Crystal, Symmetry, Theory, Elastic constant (C11) [GPa], Elastic constant (C12) [GPa], Elastic constant (C13) [GPa], Elastic constant (C22) [GPa], Elastic constant (C23) [GPa], Elastic constant (C33) [GPa]
orthorhombic CaSc₅Pt₆, Cmmm, r2SCAN meta-GGA, 202, 93.0, 111, 184, 107, 173